First-principles data

Within r2SCAN meta-GGA, Ti<sub>2</sub>NaN<sub>3</sub> (space group Cmc2<sub>1</sub>, No. 36) is found to have a V/N of 13.4 Å³/atom. HfGa<sub>5</sub>ZnN<sub>7</sub> (space group P1, No. 1) was studied in r2SCAN meta-GGA, where its V/N equals 12.0 Å³/atom. BeSiN<sub>2</sub> (space group Pna2<sub>1</sub>, No. 33) was studied in HSE06 hybrid DFT, where its V/N equals 8.3 Å³/atom. In<sub>7</sub>Te<sub>8</sub>I<sub>5</sub> (space group P1, No. 1) was studied in r²SCAN+rVV10, where its V/N equals 38.5 Å³/atom. Within r2SCAN meta-GGA, PtGe<sub>2</sub>O<sub>6</sub> (space group Pbcn, No. 60) is found to have a V/N of 9.7 Å³/atom. AlSiAs<sub>4</sub>Te<sub>3</sub> (space group P-3, No. 147) was studied in r²SCAN+rVV10, where its V/N equals 28.9 Å³/atom. Cu2In2Sn (space group I4/mmm) was studied in r2SCAN meta-GGA, where its V/N equals 19.4 Å³/atom. GdY<sub>2</sub>Sc<sub>3</sub>O<sub>12</sub> (space group Cm, No. 8) was studied in r2SCAN meta-GGA, where its V/N equals 12.5 Å³/atom.